We ran r²SCAN on HgInAu5AgMg4 (P2/m, monoclinic) and found that its compression modulus is 90 GPa.
We ran PET-OMat-S (machine-learned potential) on intermetallic WRhPt (I4mm, tetragonal) and found that its compression modulus is 245 GPa.